DFT results

C9Fe3O9Te2 (P-1), at 1 GPa / r2SCAN+rVV10+SOC (remark: doubtful) / harmonic mean of the directional hole effective masses: 5.983 m₀
coesite (SiO₂) / r2SCAN / average electron effective mass: 0.47 m₀; vs lab value: SiO2 (amorphous): electron mass 0.5 m_e (film, tunnelling effective mass, thermally grown thin oxide, Fowler-Nordheim tunnelling)